Crystal & Symmetry & Functional & Relative shrinkage in the random-phase approximation (RPA) [%] \\
\hline
Cs3AgI2 & P-3m1 & derived from r2SCAN and from the RPA on the volume (on r2SCAN's orbitals) & 4.8 \\